First-principles data

* clean Cu(111), reaction benzotriazole → C6H4N3* + H* (by N-H scission), 0.88 nm² cell: r2SCAN+rVV10 N–H separation at the saddle point for the bond that breaks 1.43 angstrom, lower bound on the magnitude of the imaginary vibrational frequency at the transition state 1295 cm⁻¹, zero-point energy correction to the transition-state energy relative to the separated reactants -0.22 eV
* bare tetragonal W2N(001), of the β-Mo2N type, reaction aniline → NHPh* + H* (by N-H scission, on the surface's metal atoms), 1.46 nm² cell: r2SCAN+rVV10 (remark: the slab has a lower form) N–H separation at the saddle point for the bond that breaks 1.42 angstrom, lower bound on the magnitude of the imaginary vibrational frequency at the transition state 1511 cm⁻¹
* bare TiN(100), etch step *NH + HF(g) → F (on 1 Ti) + *NH-H (HF splitting its H-F bond; once the site has reacted with 1 HF), 1.16 nm² cell: r2SCAN+rVV10 N-H separation at the saddle point (bond formed in the reaction) 1.37 angstrom, interatomic F-H distance in the activated complex (bond cleaved by the reaction) 1.11 angstrom, ν$_{imag}$ of the transition state (lower bound) 557 cm⁻¹
* clean W(110), reaction imidazole → N2C3H3* + H* (by N-H scission), 1.13 nm² cell: r2SCAN+rVV10 N–H separation at the saddle point for the bond that breaks 1.37 angstrom, lower bound on the magnitude of the imaginary vibrational frequency at the transition state 1423 cm⁻¹, zero-point energy correction to the transition-state energy relative to the separated reactants -0.25 eV
* α-cristobalite SiO2(101) with 4.9 single silanols per nm², reaction O-Zr(C5H5)(NMe2)2* + NH2 → O-Zr(C5H5)(NMe2)(NMeCH2)* + NH3 (hydrogen abstraction by a radical; following O-H* + ZrCp(NMe2)3 → O-Zr(C5H5)(NMe2)2* + HNMe2; the grafted Zr is bonded to one O of the surface), 1.63 nm² cell: r2SCAN+rVV10 TS bond length of the new N-H bond 1.49 angstrom, saddle-point distance R(C···H) of the bond broken in the reaction 1.21 angstrom, transition-state ν$_{imag}$ (lower bound) 478 cm⁻¹